Calculated properties

MoRu₂TiN₄ (space group No. 156) by DFT (PBEsol) => lowest optical-branch frequency at the BZ center (negative for an imaginary mode) -144.8 cm^-1
tetra-auricupride (CuAu), uniaxially strained by +2% along [100], zero transverse strain by DFT (r2SCAN) => lowest optical-branch frequency at the BZ center (negative for an imaginary mode) 128.4 cm^-1